Calculated properties

We ran r²SCAN+rVV10 on rescaled r²SCAN geometries on Ar at a vacancy trap on the Al sublattice of scandium trialuminide (No. 221) (remark: not checked against measurements; the small cell strains the interstitial, raising its energy) and found that its base-10 logarithm of the number of vacancies per host atom needed to bind half of the argon atoms at 100 °C is -51.1, its base-10 logarithm of the number of vacancies per host atom needed to bind half of the argon atoms at 400 °C is -28.2 and its base-10 logarithm of the number of vacancies per host atom needed to bind half of the argon atoms at 800 °C is -17.6.
When the band of the Si-H stretch of SiH3 bonded to Ge (one mode per cell) at the reacting site before the step SiH3* → SiH* + H2(g) (at two bonded surface atoms (Ge-SiH3 and Ge-H)) on otherwise H-terminated Si(110) (1.3 nm² cell) is calculated with rev-vdW-DF2, the vibrational frequency in the harmonic approximation is 2175 1/cm.
We ran CCSD(T)//ωB97X-D3(BJ) on the gas-phase dissociative electron attachment e⁻ + Ga(allyl) → Ga + allyl⁻ (remark: not checked against measurements) and found that its thermodynamic energy threshold E_thr at 0 K is 1.80 eV.
When the gas-phase dissociative ionization e⁻ + CoMe(CO)2 → CoMe(CO) + CO⁺ + 2 e⁻ is calculated with CCSD(T)//ωB97X-D3(BJ) (remark: not checked against measurements), the thermodynamic energy threshold E_thr at 0 K is 14.87 eV.
When a free pair of neutral zinc and xenon atoms (lowest electronic state found, classical scattering by the repulsive part of the potential, by centre-of-mass energy) is calculated with scalar-relativistic MP2 (remark: not checked against measurements), the cross section for momentum transfer at an energy of 100 eV is 4.66 Å², the cross section for momentum transfer at an energy of 300 eV is 2.92 Å², the cross section for momentum transfer at an energy of 1000 eV is 1.64 Å² and the cross section for momentum transfer at an energy of 3000 eV is 0.857 Å².
When the point defect Ir(Ru) in ruthenium is calculated with r²SCAN (remark: the same calculation in PBEsol missed its lab check), the relaxation volume ΔV_rel is 0.7 Å³, the dE_f/dε for biaxial strain in the (001) plane, tension positive is -16 meV/% and the dE_f/dε (uniaxial stress ∥ [100], tensile ε > 0) is -6 meV/%.
When gaseous CF2=C=CF2⁺ (doublet, cation of: tetrafluoroallene) is calculated with ωB97X-D3(BJ), the lowest net atomic charge on F from Hirshfeld population analysis is 0.08 e, the maximum Hirshfeld atomic charge q_max(F) is 0.09 e, the lowest net atomic charge on C from Hirshfeld population analysis is 0.01 e, the maximum Hirshfeld atomic charge q_max(C) is 0.34 e, the minimum Hirshfeld atomic spin population ρs(F) is 0.01 and the maximum Hirshfeld spin population on a single F atom is 0.03.
When the gas-phase ion-pair formation e⁻ + SnCl3(OPh) → SnCl2(OPh)⁺ (rearranged) + Cl⁻ + e⁻ is calculated with r²SCAN-D4//ωB97X-D3(BJ) (remark: not checked against measurements), the thermodynamic energy threshold E_thr at 0 K is 7.36 eV.
We ran HISS + one-dimensional multiphonon theory with HSE06 coupling on Sb on Al's site in alpha-Al2O3 (R-3c) (net spin 1 μB at charge -1 and 0 μB at charge -2) (remark: such values missed their lab check badly, and real capture can be far faster) and found that its σn (direct multiphonon, 300 K, q = -1) is 2.2e-18 cm².
We ran r²SCAN with half a core hole on an O atom (neighbours Ga at 1.86 Å (which has 4 O), Ga at 1.87 Å (4 O), In at 2.18 Å (6 O)) in amorphous In-Ga-Zn oxide (In:Ga:Zn = 4:2:3) (defect-free, quenched sample 3, 1 eV broadening, energy scale calibrated to ZnO's measured peak) (remark: such values missed their lab check; a learned potential made the glass) and found that its O K-edge XANES onset energy at σ = 0.25 Mb is 532.40 eV, its O K-edge XAS centroid (528–548 eV) is 539.06 eV, its X-ray absorption peak energy Ep (O K edge, 1st of 3 peaks) is 534.7 eV, its O K-edge photoabsorption peak location (no. 2 of 3) is 538.6 eV and its energy position of peak 3 of 3 in the O K-edge absorption spectrum is 544.2 eV.
We ran B2GP-PLYP-D3(BJ)//ωB97X-D3(BJ) on gaseous (CH2SiCl2)2 (name: 1,1,3,3-tetrachloro-1,3-disilacyclobutane) and found that its vertical IP is 10.22 eV, its adiabatic ionization energy is 9.70 eV and its electron affinity E(optimized neutral) − E(optimized anion) is 0.56 eV.
When the gas-phase dissociative electron attachment e⁻ + AlMe2(iPr) → AlMe(iPr)⁻ + CH3 is calculated with r²SCAN-D4//ωB97X-D3(BJ) (remark: not checked against measurements), the thermodynamic energy threshold E_thr at 0 K is 2.42 eV.
We ran LDA on LaLuO3 crystallized in a perovskite lattice ((001) film at -3% biaxial strain, space group P21/m, pseudocubic axes a ≤ b) (remark: not checked against measurements) and found that its cell length a is 3.981 Å, its b is 3.981 Å, its c lattice parameter is 4.221 Å, its formula unit volume Vfu is 66.89 Å³, its average cation–anion–cation bond angle between linked octahedra is 142.3 deg and its largest cell-angle deviation Δθ_max from 90° is 1.6 deg.
When randomly placed Zr vacancies in ZrSi2 (Cmcm) (5.9 per 100 lattice sites, or 18% of the Zr sites, atoms at rest, averaged over directions) is calculated with r²SCAN + Kubo-Greenwood on PBEsol geometries (remark: not checked against measurements), the residual electrical resistivity is 142 micro-ohm cm and the ρ_res/c (c = defect concentration) is 24 μΩ cm per % of sites.
We ran r²SCAN on an O atom (bonded to 2 Ga and 2 Zn at 1.93 to 2.13 Å) in InGaZnO4 with an amorphous structure (defect-free, quenched sample 4) (remark: such values missed their lab check; a learned potential made the glass) and found that its electric quadrupole coupling constant C_Q of the O-17 nucleus is 2.80 MHz and its electric field gradient asymmetry parameter is 0.44.
We ran ωB97M-V//PBE0-D3(BJ) on the gas-phase reaction Al(Me-amd)(C2H5)2 → Al(Me-amd)(C2H5)(CH2) + CH3 (Me-amd: N,N'-dimethylacetamidinate) (remark: not checked against measurements) and found that its reaction enthalpy at 298 K is 351.3 kJ/mol.
When Al(CH3)ClI_ad → Al(CH3)I_ad + Cl_ad on Al-terminated γ-TiAl (110) is calculated with rev-vdW-DF2 (remark: this method missed its lab check), the forward barrier Ea,fwd, referenced to the adsorbed reactant is 0.20 eV and the ETS − E(gas-phase reactant) is -1.62 eV.
We ran LDA on wurtzite GaN with Sc on 25% of the cation sites ((0001) film at +1% biaxial strain, one quasi-random Ga36Sc12N48 cell) (remark: not checked against measurements) and found that its a-axis lattice parameter is 3.271 Å and its c-axis lattice constant is 5.099 Å.
We ran r²SCAN+rVV10 on a gain peak (mostly the antisymmetric N-H stretch of hydrogen-bonded NH2 bonded to Si) in the infrared difference spectrum (after less before, reacting groups only, field normal to the surface, 20 cm-1 line width) of the step Mo(CO)6 → Mo(CO)5* + CO on β-Si3N4(0001) with NH2 and NH coverages of 6.0 and 6.0 nm⁻² (1.5 nm² cell) (remark: such values missed their lab check in r2SCAN+rVV10; the product may have lower forms) and found that its vibrational frequency in the harmonic approximation is 3613 1/cm.
When non-polar orthorhombic (Pbcn) ZrO2 with Mo on 12.5% of the cation sites and compensating vacancies on 6.25% of the cation sites (stress-free, one quasi-random Zr26Mo4O64 cell) is calculated with PBEsol (remark: not checked against measurements), the relative energy (polar Pca2_1 phase = 0) is 16.4 meV per formula unit.
We ran r²SCAN+rVV10 on wurtzite AlN alloyed with Zn and Si at 16.7% and 16.7% of the cation sites, respectively ((0001) film at -3% biaxial strain, one quasi-random Al32Zn8Si8N48 cell) (remark: not checked against measurements) and found that its longitudinal acoustic velocity along c (open circuit) is 10.93 km/s.
When a free pair of neutral argon and technetium atoms (lowest electronic state found, relative to the separate atoms) is calculated with scalar-relativistic CCSD(T) (remark: not checked against measurements), the interaction energy at a separation of 2.2 Å is 1.558 eV, the interaction energy at a separation of 2.4 Å is 0.898 eV, the interaction energy at a separation of 2.6 Å is 0.561 eV, the interaction energy at a separation of 2.8 Å is 0.362 eV and the interaction energy at a separation of 3 Å is 0.229 eV.
When a Ga atom (neighbours O at 1.86, 1.86, 1.87 and 1.95 Å; nearest metal Ga at 3.05 Å; 4.72 Å from the defect) at an O vacancy (charge +1; the missing O was bonded to 2 Ga and 1 Zn; nearest metals Ga at 1.8 Å, Ga at 2.1 Å, Zn at 2.4 Å, Ga at 2.8 Å and Ga at 3.2 Å) in amorphous Ga-Zn-O with Ga:Zn = 5:1 is calculated with r²SCAN (remark: not checked against measurements; a learned potential made the glass; this method's Ga and In couplings were 30 to 70% too small in two measured radicals; the isotropic part lacks core polarization; this form is never the stable one in HSE06), the ⁶⁹Ga isotropic hyperfine coupling constant is 214 MHz, the gallium-69 principal hyperfine value of least magnitude is 210 MHz, the intermediate-magnitude principal value of the ⁶⁹Ga hyperfine tensor is 211 MHz and the gallium-69 principal hyperfine parameter A of largest magnitude is 222 MHz.
We ran PBEsol on HSE06 geometries on the V(Ga)–F(N) center in gallium nitride (charge 0, spin 1/2, about C1 symmetry, nucleus: N with 4 Ga at 1.95 to 1.96 Å, 2.98 Å from the atom with the most spin) and found that its isotropic hyperfine parameter A_iso of ¹⁴N is 3.30 MHz, its b(¹⁴N) in A∥ = a + 2b is 2.25 MHz, its e²Qq/h (¹⁴N) is 0.09 MHz and its net spin within the atom's Voronoi cell is 0.042 electrons.
We ran LDA on r²SCAN+rVV10 geometries on a free-standing (010) film of 6 cation layers cut from antipolar orthorhombic (Pbca) ZrO2 (indexed on a 10.1 × 5.3 × 5.1 Å cell, with 5 H2O taken up on each face per 51 Å² cell) (remark: not checked against measurements; some molecules are loosely bound and turn easily; sensitive to the arrangement of H) and found that its magnitude of the vacuum-level offset between the two faces is 0.01 eV.
When the elementary step CH3CHCH2* → CH2CHCH2* + H* on CoSi(100) (Co/Si termination, Si precoverage 15.4 nm⁻²) (1.17 nm² cell) is calculated with optB88-vdW//rev-vdW-DF2 (remark: the same calculation in rev-vdW-DF2 missed its lab check on clean surfaces' barriers; the surface itself rearranges; the layer rearranges into a higher form than its reference, and a lower one may exist; the barrier may be too high, as the path starts above the reactants' lowest state), the reverse activation barrier from the separately adsorbed products is 1.90 eV.
When the gas-phase dissociative electron attachment e⁻ + Si(SiH3)F → SiF⁻ + SiH3 is calculated with ωB97M-V//ωB97X-D3(BJ) (remark: not checked against measurements), the thermodynamic energy threshold E_thr at 0 K is 1.70 eV.
We ran RPBE//r²SCAN+rVV10 on the etch step *MoF3 + *F → MoF4(g) (the Mo is an adatom, and takes F from the terrace) on Mo(110) with 3.6 F per nm² on its terrace (1.12 nm² cell) (remark: not checked against measurements; a structure isn't fully relaxed) and found that its energy change of the surface reaction up to the adsorbed products, without desorption is 0.12 eV and its E(adsorbed product, lowest form found) − E(reactant state) is -0.35 eV.
We ran HSE06 on interstitial O2 in amorphous In-Ga-O (In:Ga = 1:5) (at a site beside a void where it rests at charge 0 as a triplet O2 molecule, with O bonded to no metal, and O bonded to no metal) (remark: a learned potential made the glass; not checked against measurements, and a related check on crystals missed; one site in one model) and found that its effective U parameter (correlation energy) is 0.29 eV.
We ran PBEsol on monoclinic (P21/c) Hf0.5Zr0.5O2 with Ti on 6.25% of the cation sites (clamped to the polar phase's (001) plane at -1% biaxial strain, in its own lowest orientation, one quasi-random Hf15Zr15Ti2O64 cell) (remark: not checked against measurements) and found that its shortest cell edge in the pseudocubic setting is 4.964 Å, its intermediate pseudo-cubic cell parameter is 5.181 Å and its long-axis lattice parameter of the pseudocubic cell is 5.294 Å.
We ran r²SCAN on InGaZnO4 (R3m) doped with aluminum to 4.9×10²⁰ atoms/cm³ (4% of the zinc sites) (crystal with Ga and Zn in separate layers, periodic array of neutral dopants, at the undoped r2SCAN lattice, no spin-orbit coupling) (remark: not checked against measurements) and found that its height of the Fermi level above the conduction band bottom for rigid-band doping of the pure crystal to the same free-electron density is 0.788 eV and its rigid-band density of states at the Fermi level of the undoped host at the same electron concentration is 1.1e+21 per eV per cm³.
We ran r²SCAN on an In atom (bonded to 5 O; 2.79 Å from the defect) at interstitial H (charge -1; as H on metal; nearest metals In at 1.8 Å, In at 2.2 Å, In at 2.8 Å, In at 3.4 Å and In at 3.5 Å) in In2O3 with an amorphous structure (remark: not checked against measurements; a learned potential made the glass; usually not the lowest form at this charge; without the cell's charged background, about 0.2 eV higher per unit of positive charge; with the core hole its sign may differ) and found that its initial-state ΔBE(In 1s) vs. the In mean in the defect-free film is -0.17 eV and its initial-state contribution to the In 1s binding energy shift, referenced to the same atom with no defect present is 0.10 eV.